Relaxed structures from a DFT study of Ti substituting for Hf at the (011) twin boundary in monoclinic HfO2

They can include metastable forms and reference structures, such as a clean host or a free molecule. Learned potentials proposed many of the starting structures, and made any amorphous part.

A slab (Hf107O216Ti), relaxed in r2SCAN:
324
Lattice="9.3556 -7.3571 0 5.9847 7.3571 0 0 0 45.45" pbc="T T F"
O 8.65 -2.871 6.5
O 4.408 4.486 6.5
O 9.521 4.486 6.5
O 2.8 0.828 7.241
O 7.914 0.828 7.241
O 13.026 0.828 7.242
Hf 7.842 -4.558 7.366
Hf 3.6 2.799 7.366
Hf 8.713 2.799 7.366
Hf 2.951 -1.283 7.547
Hf 8.065 -1.283 7.547
Hf 13.178 -1.283 7.547
O 9.575 -5.299 7.78
O 6.587 -2.644 7.782
O 11.7 -2.644 7.782
O 5.333 2.058 7.78
O 10.446 2.058 7.78
O 7.458 4.713 7.782
O 4.22 -1.62 9.034
O 9.334 -1.62 9.034
O 5.091 5.737 9.034
O 7.119 -4.6 9.281
Hf 1.251 1.353 9.307
Hf 6.364 1.353 9.307
Hf 11.478 1.353 9.307
O 2.877 2.757 9.281
O 7.99 2.757 9.281
O 1.883 -0.648 9.398
O 6.997 -0.648 9.398
O 12.11 -0.648 9.398
Hf 5.914 -2.646 9.682
Hf 11.028 -2.646 9.682
Hf 6.786 4.711 9.682
O 8.926 -6.563 10.344
O 9.892 -4.209 10.251
O 4.684 0.794 10.344
O 9.797 0.795 10.343
O 5.65 3.148 10.251
O 10.763 3.148 10.251
Hf 3.462 -0.745 10.883
Hf 8.575 -0.744 10.883
Hf 13.689 -0.745 10.883
O 7.505 -2.714 11.124
O 12.618 -2.714 11.124
O 8.376 4.643 11.124
Hf 8.165 -4.758 11.226
Hf 3.923 2.599 11.226
Hf 9.037 2.599 11.226
O 2.363 1.126 11.324
O 7.477 1.126 11.324
O 12.59 1.126 11.324
O 5.157 -1.744 11.474
O 10.271 -1.744 11.474
O 6.028 5.613 11.474
O 9.364 -5.251 12.783
O 5.122 2.107 12.783
O 10.235 2.107 12.783
O 2.831 -0.809 12.924
O 7.945 -0.809 12.924
O 13.058 -0.809 12.924
Hf 6.372 -2.263 13.032
Hf 11.485 -2.263 13.032
Hf 7.243 5.094 13.032
O 7.031 -4.3 13.114
O 2.789 3.058 13.114
O 7.902 3.058 13.114
Hf 1.697 1.088 13.349
Hf 6.81 1.088 13.349
Hf 11.924 1.088 13.349
O 5.607 -0.465 13.849
O 10.721 -0.465 13.849
O 6.478 6.892 13.849
O 4.712 -2.834 14.12
O 9.825 -2.834 14.12
O 5.583 4.523 14.12
Hf 8.606 -4.388 14.586
Hf 4.364 2.969 14.586
Hf 9.478 2.969 14.586
O 3.263 1.015 14.814
O 8.376 1.015 14.814
O 13.489 1.015 14.814
Hf 3.929 -1.003 14.906
Hf 9.042 -1.003 14.906
Hf 14.155 -1.003 14.906
O 7.465 -2.462 14.991
O 12.579 -2.462 14.991
O 8.337 4.896 14.991
O 10.249 -5.482 15.169
O 6.007 1.875 15.169
O 11.12 1.875 15.169
O 5.15 -1.331 16.499
O 10.264 -1.331 16.499
O 6.021 6.026 16.499
O 7.975 -4.421 16.594
O 3.733 2.936 16.594
O 8.846 2.936 16.594
Hf 2.171 1.489 16.7
Hf 7.285 1.489 16.7
Hf 12.398 1.489 16.7
O 2.792 -0.567 16.8
O 7.905 -0.567 16.8
O 13.019 -0.567 16.8
Hf 6.804 -2.462 17.011
Hf 11.917 -2.462 17.011
Hf 7.675 4.895 17.011
O 5.596 -4.03 17.393
O 10.709 -4.03 17.393
O 6.467 3.327 17.393
O 10.058 -6.414 18.117
O 5.816 0.943 18.117
O 10.929 0.943 18.117
Hf 4.321 -0.64 18.36
Hf 9.435 -0.64 18.36
Hf 14.548 -0.64 18.36
O 8.349 -2.617 18.47
O 3.335 1.264 18.523
O 8.449 1.264 18.523
O 13.562 1.264 18.523
O 4.107 4.74 18.47
O 9.22 4.74 18.47
Hf 9.125 -4.584 18.605
Hf 4.883 2.773 18.605
Hf 9.996 2.773 18.605
O 5.958 -1.698 18.88
O 11.071 -1.698 18.88
O 6.829 5.66 18.88
O 5.397 -4.214 20.137
O 10.51 -4.214 20.137
O 6.268 3.143 20.137
O 7.895 -4.436 20.348
O 3.193 -0.72 20.259
O 8.306 -0.72 20.259
O 13.42 -0.72 20.259
Hf 2.189 1.278 20.292
Hf 7.302 1.278 20.292
Hf 12.416 1.278 20.292
O 3.653 2.922 20.348
O 8.766 2.922 20.349
Hf 7.095 -2.514 20.355
Hf 12.209 -2.514 20.355
Hf 7.967 4.843 20.355
O 9.663 -6.515 20.892
O 5.421 0.842 20.893
O 10.534 0.842 20.893
O 5.973 -1.733 21.794
O 11.086 -1.733 21.794
O 6.844 5.624 21.794
Hf 9.046 -4.778 22.146
O 8.35 -2.671 22.132
O 3.056 1.17 22.109
O 8.17 1.171 22.109
O 13.283 1.17 22.109
Hf 4.804 2.579 22.146
Hf 9.917 2.579 22.146
O 4.108 4.686 22.132
O 9.222 4.686 22.132
Hf 4.35 -0.645 22.337
Hf 9.464 -0.645 22.337
Hf 14.577 -0.645 22.337
O 5.659 -4.198 22.998
O 10.773 -4.198 22.998
O 6.531 3.16 22.998
O 9.583 -6.504 23.36
O 5.341 0.853 23.36
O 10.454 0.853 23.36
Hf 6.806 -2.562 23.647
Hf 11.92 -2.562 23.647
Hf 7.678 4.795 23.647
O 2.732 -0.637 23.884
O 7.846 -0.636 23.883
O 12.959 -0.636 23.884
O 7.942 -4.422 24.047
Hf 2.092 1.397 24.033
Hf 7.205 1.397 24.033
Hf 12.319 1.397 24.033
O 3.7 2.935 24.047
O 8.814 2.935 24.047
O 5.032 -1.669 24.155
O 10.146 -1.669 24.154
O 5.904 5.688 24.155
O 10.367 -5.21 25.593
O 6.125 2.148 25.593
O 11.239 2.148 25.593
O 7.438 -2.503 25.678
O 12.551 -2.504 25.678
Hf 3.924 -1.015 25.746
Hf 9.038 -1.015 25.745
Hf 14.151 -1.015 25.746
O 8.309 4.853 25.679
O 3.261 1.023 25.839
O 8.374 1.023 25.838
O 13.488 1.023 25.838
Hf 8.583 -4.369 26.103
Hf 4.34 2.988 26.103
Hf 9.454 2.988 26.103
O 4.619 -2.779 26.703
O 9.733 -2.779 26.701
O 0.546 -0.423 26.671
O 5.66 -0.423 26.671
O 10.773 -0.423 26.67
O 5.49 4.578 26.703
Hf 1.691 1.145 27.341
Hf 6.804 1.145 27.341
Hf 11.918 1.145 27.341
O 7.016 -4.266 27.599
Hf 6.376 -2.224 27.621
Hf 11.489 -2.224 27.621
O 2.774 3.09 27.599
O 7.887 3.091 27.599
Hf 7.246 5.133 27.623
O 2.827 -0.747 27.733
O 7.941 -0.745 27.731
O 13.054 -0.746 27.733
O 9.3 -5.296 27.899
O 5.057 2.06 27.9
O 10.17 2.061 27.899
O 5.213 -1.63 29.195
O 10.327 -1.631 29.194
O 6.085 5.727 29.196
O 2.333 1.181 29.37
O 7.445 1.182 29.37
O 12.56 1.183 29.37
Hf 8.15 -4.686 29.476
O 7.512 -2.644 29.517
O 12.625 -2.646 29.518
Hf 3.908 2.67 29.478
Hf 9.02 2.671 29.477
O 8.382 4.711 29.52
Hf 3.474 -0.709 29.775
Hf 8.588 -0.706 29.771
Hf 13.703 -0.707 29.775
O 8.882 -6.488 30.366
O 9.888 -4.118 30.403
O 4.637 0.867 30.37
O 9.752 0.868 30.364
O 5.645 3.236 30.404
O 10.759 3.238 30.402
Hf 5.935 -2.544 30.995
Hf 11.053 -2.546 30.994
Hf 6.806 4.811 30.999
O 1.897 -0.61 31.263
O 7.012 -0.609 31.258
O 12.124 -0.61 31.26
Hf 1.266 1.432 31.296
Hf 6.376 1.431 31.298
Hf 11.49 1.433 31.296
O 7.074 -4.433 31.416
O 2.833 2.921 31.418
O 7.944 2.918 31.418
O 4.203 -1.611 31.57
O 9.322 -1.603 31.568
O 5.077 5.75 31.569
O 9.442 -5.36 32.871
O 5.193 2.002 32.876
O 10.301 1.995 32.87
O 6.58 -2.511 33.04
O 11.692 -2.519 33.036
O 7.45 4.837 33.04
Hf 3.027 -1.038 33.159
Hf 8.147 -1.038 33.151
Hf 13.259 -1.033 33.161
O 2.398 1.01 33.181
O 7.502 1.008 33.184
O 12.62 1.013 33.174
Hf 7.727 -4.405 33.459
Hf 8.586 2.95 33.468
Hf 3.478 2.952 33.473
O 3.78 -2.84 34.031
O 8.899 -2.838 34.017
O 4.651 4.52 34.026
O 4.774 -0.475 34.077
O 9.866 -0.473 34.096
O 5.638 6.885 34.087
Hf 10.177 -6.269 34.632
Hf 5.915 1.1 34.634
Hf 11.04 1.084 34.626
O 6.131 -4.306 34.925
O 11.25 -4.305 34.94
O 7.001 3.053 34.943
Hf 5.529 -2.259 34.959
Hf 10.666 -2.258 34.956
Hf 6.398 5.105 34.978
O 1.962 -0.77 35.101
O 7.084 -0.768 35.124
O 12.182 -0.769 35.091
O 8.434 -5.327 35.255
O 4.192 2.039 35.282
O 9.303 2.034 35.268
O 9.423 -1.79 36.527
O 4.343 -1.737 36.545
O 5.187 5.578 36.556
O 1.429 1.142 36.677
O 6.533 1.135 36.68
O 11.629 1.158 36.663
Hf 7.211 -4.714 36.813
O 6.668 -2.688 36.842
Hf 8.112 2.662 36.845
O 11.73 -2.668 36.866
Hf 2.976 2.687 36.876
O 7.543 4.68 36.857
Hf 2.645 -0.839 37.34
Hf 7.748 -0.838 37.265
Hf 12.823 -0.876 37.397
O 8.918 -4.159 37.712
O 8.793 0.846 37.811
O 13.904 0.876 37.805
O 4.674 3.183 37.808
O 9.783 3.195 37.782
O 3.679 0.879 37.853
Ti 10.021 -2.656 38.142
Hf 5.059 -2.577 38.291
Hf 5.926 4.791 38.3
Hf 9.797 -5.987 38.352
Hf 5.573 1.361 38.369
Hf 10.679 1.354 38.367
O 0.958 -0.609 38.609
O 6.132 -0.641 38.609
O 11.183 -0.577 38.61
O 6.037 -4.477 38.743
O 11.09 -4.436 38.704
O 6.907 2.865 38.754
O 8.684 -1.807 38.887
O 3.458 -1.701 38.949
O 13.688 -1.701 38.978

A slab (Hf107O216Ti), relaxed in r2SCAN:
324
Lattice="9.3556 -7.3571 0 5.9847 7.3571 0 0 0 45.45" pbc="T T F"
O 8.648 -2.87 6.496
O 4.406 4.487 6.495
O 9.519 4.487 6.495
O 2.799 0.829 7.237
O 7.912 0.829 7.237
O 13.025 0.829 7.238
Hf 7.84 -4.557 7.363
Hf 3.598 2.8 7.363
Hf 8.711 2.8 7.363
Hf 2.95 -1.282 7.543
Hf 8.063 -1.282 7.544
Hf 13.177 -1.282 7.544
O 9.573 -5.298 7.777
O 6.586 -2.644 7.779
O 11.699 -2.645 7.779
O 5.332 2.06 7.777
O 10.444 2.06 7.777
O 7.457 4.713 7.779
O 4.219 -1.62 9.031
O 9.332 -1.62 9.031
O 5.09 5.737 9.031
O 7.117 -4.6 9.278
Hf 1.249 1.353 9.304
Hf 6.362 1.354 9.304
Hf 11.476 1.353 9.304
O 2.875 2.757 9.278
O 7.988 2.757 9.278
O 1.882 -0.647 9.395
O 6.995 -0.647 9.395
O 12.109 -0.648 9.395
Hf 5.912 -2.646 9.679
Hf 11.026 -2.646 9.679
Hf 6.784 4.711 9.679
O 9.89 -4.209 10.249
O 5.648 3.148 10.249
O 10.762 3.148 10.249
O 8.924 -6.562 10.34
O 4.681 0.795 10.34
O 9.795 0.795 10.34
Hf 3.46 -0.744 10.88
Hf 8.573 -0.744 10.88
Hf 13.687 -0.744 10.88
O 7.503 -2.714 11.121
O 12.617 -2.714 11.121
O 8.375 4.644 11.121
Hf 8.163 -4.758 11.224
Hf 3.921 2.599 11.224
Hf 9.035 2.599 11.224
O 2.361 1.126 11.322
O 7.475 1.126 11.322
O 12.588 1.126 11.322
O 5.155 -1.743 11.471
O 10.269 -1.743 11.471
O 6.027 5.614 11.471
O 9.361 -5.251 12.78
O 5.119 2.106 12.781
O 10.232 2.106 12.78
O 2.829 -0.809 12.922
O 7.942 -0.809 12.922
O 13.056 -0.809 12.922
Hf 6.369 -2.263 13.029
Hf 11.483 -2.263 13.029
Hf 7.241 5.094 13.029
O 7.029 -4.299 13.111
O 2.787 3.058 13.111
O 7.9 3.058 13.111
Hf 1.695 1.088 13.347
Hf 6.808 1.088 13.347
Hf 11.922 1.088 13.347
O 5.605 -0.465 13.847
O 10.719 -0.465 13.847
O 6.476 6.892 13.847
O 4.709 -2.834 14.117
O 9.823 -2.834 14.117
O 5.581 4.523 14.117
Hf 8.604 -4.388 14.584
Hf 4.362 2.969 14.584
Hf 9.476 2.969 14.584
O 3.261 1.015 14.812
O 8.374 1.015 14.812
O 13.488 1.015 14.812
Hf 3.926 -1.004 14.904
Hf 9.04 -1.004 14.904
Hf 14.153 -1.004 14.904
O 7.463 -2.461 14.989
O 12.577 -2.461 14.989
O 8.335 4.896 14.989
O 10.247 -5.481 15.167
O 6.005 1.876 15.167
O 11.118 1.876 15.167
O 5.148 -1.331 16.497
O 10.261 -1.331 16.497
O 6.019 6.026 16.497
O 7.973 -4.422 16.592
O 3.73 2.936 16.592
O 8.844 2.936 16.592
Hf 2.169 1.489 16.698
Hf 7.283 1.489 16.698
Hf 12.396 1.489 16.698
O 2.79 -0.567 16.799
O 7.903 -0.567 16.799
O 13.017 -0.567 16.799
Hf 6.802 -2.462 17.009
Hf 11.915 -2.462 17.009
Hf 7.673 4.895 17.009
O 5.594 -4.03 17.393
O 10.708 -4.03 17.393
O 6.465 3.327 17.393
O 10.056 -6.414 18.115
O 5.814 0.943 18.115
O 10.927 0.943 18.115
Hf 4.319 -0.64 18.358
Hf 9.433 -0.64 18.358
Hf 14.546 -0.64 18.358
O 8.348 -2.617 18.468
O 3.333 1.264 18.521
O 8.447 1.265 18.522
O 13.56 1.264 18.522
O 4.106 4.74 18.468
O 9.219 4.74 18.468
Hf 9.122 -4.584 18.604
Hf 4.88 2.773 18.604
Hf 9.994 2.773 18.604
O 5.955 -1.698 18.879
O 11.069 -1.698 18.879
O 6.827 5.659 18.879
O 5.393 -4.215 20.138
O 10.506 -4.215 20.138
O 6.264 3.142 20.138
O 7.892 -4.435 20.347
O 3.19 -0.719 20.257
O 8.304 -0.719 20.257
O 13.417 -0.719 20.257
Hf 2.187 1.278 20.29
Hf 7.3 1.278 20.291
Hf 12.414 1.278 20.291
O 3.65 2.922 20.347
O 8.763 2.923 20.347
Hf 7.094 -2.513 20.354
Hf 12.208 -2.513 20.354
Hf 7.965 4.844 20.354
O 9.661 -6.516 20.89
O 5.419 0.842 20.891
O 10.532 0.841 20.891
O 5.971 -1.733 21.794
O 11.084 -1.733 21.793
O 6.842 5.624 21.794
Hf 9.045 -4.777 22.143
O 8.349 -2.671 22.131
O 3.054 1.171 22.108
O 8.168 1.172 22.108
O 13.282 1.171 22.108
Hf 4.803 2.58 22.144
Hf 9.916 2.58 22.143
O 4.107 4.686 22.131
O 9.22 4.687 22.131
Hf 4.349 -0.644 22.337
Hf 9.463 -0.644 22.336
Hf 14.576 -0.644 22.337
O 5.658 -4.196 22.998
O 10.771 -4.196 22.998
O 6.528 3.162 22.998
O 9.582 -6.502 23.357
O 5.34 0.855 23.358
O 10.454 0.855 23.358
Hf 6.805 -2.561 23.646
Hf 11.919 -2.561 23.647
Hf 7.676 4.796 23.647
O 2.731 -0.635 23.883
O 7.845 -0.635 23.883
O 12.958 -0.635 23.884
O 7.941 -4.421 24.046
Hf 2.091 1.399 24.032
Hf 7.204 1.399 24.032
Hf 12.318 1.399 24.032
O 3.699 2.936 24.047
O 8.812 2.937 24.045
O 5.032 -1.667 24.154
O 10.146 -1.666 24.154
O 5.903 5.691 24.156
O 10.365 -5.212 25.592
O 6.123 2.148 25.593
O 11.237 2.147 25.592
O 7.436 -2.502 25.678
O 12.55 -2.503 25.679
Hf 3.923 -1.015 25.746
Hf 9.037 -1.013 25.745
Hf 14.149 -1.015 25.747
O 8.307 4.855 25.678
O 3.259 1.024 25.839
O 8.373 1.026 25.838
O 13.486 1.023 25.84
Hf 8.582 -4.367 26.102
Hf 4.338 2.988 26.104
Hf 9.453 2.99 26.102
O 4.62 -2.778 26.699
O 9.733 -2.778 26.697
O 0.542 -0.423 26.677
O 5.657 -0.421 26.673
O 10.771 -0.422 26.674
O 5.489 4.578 26.702
Hf 1.69 1.144 27.341
Hf 6.803 1.147 27.341
Hf 11.917 1.146 27.341
O 7.015 -4.265 27.598
Hf 6.375 -2.222 27.621
Hf 11.487 -2.225 27.623
O 2.771 3.09 27.601
O 7.886 3.092 27.6
Hf 7.244 5.133 27.625
O 2.825 -0.748 27.733
O 7.939 -0.742 27.73
O 13.051 -0.748 27.736
O 9.303 -5.289 27.9
O 5.057 2.064 27.901
O 10.172 2.069 27.898
O 5.207 -1.632 29.194
O 10.321 -1.641 29.192
O 6.08 5.72 29.199
O 2.328 1.176 29.372
O 7.442 1.185 29.371
O 12.562 1.185 29.369
Hf 8.149 -4.684 29.475
O 12.621 -2.651 29.524
O 7.51 -2.642 29.514
Hf 3.903 2.666 29.479
Hf 9.018 2.672 29.475
O 8.378 4.712 29.524
Hf 3.469 -0.711 29.777
Hf 8.589 -0.703 29.772
Hf 13.7 -0.71 29.781
O 9.758 0.87 30.345
O 8.882 -6.49 30.362
O 9.881 -4.123 30.42
O 4.638 0.864 30.363
O 5.636 3.233 30.415
O 10.754 3.243 30.407
Hf 11.048 -2.551 30.996
Hf 5.935 -2.541 30.993
Hf 6.797 4.809 31.005
O 1.894 -0.615 31.274
O 7.01 -0.609 31.255
O 12.117 -0.612 31.263
Hf 1.262 1.423 31.302
Hf 6.37 1.427 31.3
Hf 11.493 1.438 31.288
O 7.077 -4.423 31.411
O 2.831 2.9 31.422
O 7.937 2.916 31.42
O 4.206 -1.598 31.577
O 9.329 -1.585 31.569
O 5.078 5.751 31.573
O 9.44 -5.393 32.884
O 5.179 1.977 32.883
O 10.286 1.968 32.853
O 6.577 -2.513 33.037
O 11.69 -2.544 33.028
O 7.429 4.832 33.061
Hf 3.021 -1.057 33.166
Hf 8.145 -1.049 33.157
Hf 13.239 -1.031 33.169
O 2.396 0.996 33.21
O 7.492 0.999 33.189
O 12.638 1.027 33.151
Hf 7.736 -4.399 33.455
Hf 3.469 2.941 33.476
Hf 8.579 2.945 33.464
O 3.789 -2.855 34
O 8.926 -2.847 33.984
O 4.64 4.51 34.038
O 4.742 -0.485 34.122
O 5.618 6.869 34.134
O 9.812 -0.466 34.151
Hf 10.171 -6.288 34.644
Hf 5.922 1.072 34.636
Hf 11.056 1.068 34.6
O 6.157 -4.312 34.9
O 6.995 3.038 34.943
O 11.259 -4.305 34.975
Hf 5.533 -2.282 34.962
Hf 10.684 -2.238 34.968
O 12.143 -0.762 34.986
Hf 6.36 5.084 34.999
O 1.945 -0.809 35.133
O 7.061 -0.8 35.124
O 8.462 -5.312 35.286
O 4.215 2.049 35.298
O 9.318 2.058 35.255
O 9.418 -1.903 36.543
O 4.304 -1.848 36.552
O 11.583 1.22 36.616
O 1.423 1.116 36.692
O 6.534 1.128 36.689
O 5.149 5.518 36.653
Hf 7.213 -4.769 36.82
Hf 8.141 2.588 36.819
O 6.649 -2.748 36.863
O 11.856 -2.663 36.904
Hf 3.01 2.647 36.864
O 7.52 4.618 36.88
Hf 2.651 -0.882 37.335
Hf 7.755 -0.92 37.337
Ti 13.005 -1.044 37.673
O 8.832 0.786 37.746
O 13.848 0.702 37.805
O 3.708 0.822 37.792
O 8.848 -4.266 37.884
O 9.752 3.125 37.868
O 4.666 3.151 37.902
Hf 5.035 -2.646 38.305
Hf 10.17 -2.641 38.273
Hf 10.718 1.292 38.325
Hf 6.02 4.678 38.329
Hf 9.774 -6.054 38.352
Hf 5.579 1.308 38.377
O 0.946 -0.686 38.618
O 6.079 -0.68 38.608
O 11.284 -0.699 38.58
O 11.133 -4.548 38.739
O 6.029 -4.551 38.766
O 6.928 2.814 38.791
O 3.443 -1.738 38.957
O 8.608 -1.722 38.96
O 13.724 -1.763 39.094
